Simulation summary

| Compound | Space group | System | Functional | Average electron effective mass [m₀] |
|---|---|---|---|---|
| As2 Ca1 Zn2 | P3̄m1 | -2% (0001) biaxial strain | DFT (PBEsol) | 0.29 |
| NaAgSe | Cmme | - | DFT (PBEsol) | 0.38 |